DFT results

1. BaMn3As3 (barium manganese arsenide) [P6_3/m]: DFT (r2SCAN) atomic volume 22.1 Å3/atom
2. Ti2NbBi intermetallic [P4/mmm]: DFT (r2SCAN) average Bader volume of Ti 12.9 Å^3, average Bader volume of Nb 21.5 Å^3, average Bader volume of Bi 27.3 Å^3
3. LaNiPdSi2 (lanthanum nickel palladium silicide) [I-4m2]: DFT (r2SCAN) number of electrons in occupied 4d states per Pd atom 9.2, occupied Pd 4d band center relative to the Fermi level -3.97 eV, number of electrons in occupied 3p states per Si atom 3.0, occupied Si 3p band center relative to the Fermi level -3.24 eV
4. Ti4Nb3Bi intermetallic [P4/mmm]: DFT (r2SCAN) atomic volume 18.3 Å3/atom